Calculated properties

c-BN, nitrogen-site vacancy, charge 0, spin 1/2, about D2d symmetry by DD-PBE0 on HSE06 geometries => net spin on all the B atoms 0.85 electrons, net spin on all the N atoms 0.15 electrons
α-quartz SiO2 (space group P3221), B on Si's site, charge +1, spin 1, about C2 symmetry by PBEsol on HSE06 geometries (remark: a lower, rearranged state exists; HSE06, which gave the structure, may spread the hole too far) => net spin on all the B atoms -0.02 electrons, net spin on all the O atoms 2.03 electrons, net spin on all the Si atoms -0.01 electrons
4H-SiC, pair made of a hydrogen interstitial defect and a boron-for-carbon substitution, 4H polytype, charge -1, spin 1/2, on the quasi-cubic site of C, about Cs symmetry by r2SCAN on HSE06 geometries (remark: this charge is never the stable one) => net spin on all the B atoms 0.08 electrons, net spin on all the C atoms 0.27 electrons, net spin on all the H atoms 0.15 electrons, net spin on all the Si atoms 0.50 electrons
Si, pair made of an iron interstitial defect and a substitutional boron atom, charge +1, spin 2, about Cs symmetry by DD-PBE0 on HSE06 geometries => net spin on all the B atoms 0.08 electrons, net spin on all the Fe atoms 2.65 electrons, net spin on all the Si atoms 1.27 electrons
GaN, boron-for-gallium substitution, charge +1, spin 1/2, about C3v symmetry by PBEsol on HSE06 geometries => net spin on all the B atoms 0.00 electrons, net spin on all the Ga atoms 0.00 electrons, net spin on all the N atoms 1.00 electrons